DFT results

## Mg$_{2}$HgZn$_{2}$Se$_{5}$ (C2, #5), window: 50 100
HSE06 results
strongest infrared line between 50 and 100 cm⁻¹ in HSE06: 53 cm⁻¹
strength of the strongest infrared line between 50 and 100 cm⁻¹ in HSE06: 15 km/mol per formula unit
strength per volume of all the infrared lines between 50 and 100 cm⁻¹ in HSE06: 0.14 km/mol per Å³
share of the strongest infrared line between 50 and 100 cm⁻¹ in the strength of all, in HSE06: 1 %
highest vibration at Γ, without the longitudinal shift, in HSE06: 287 cm⁻¹